Calculated properties

- TiPtSi (F4̄3m), at a pressure of 4 GPa: TPSS calculated Eg (direct) 1.863 eV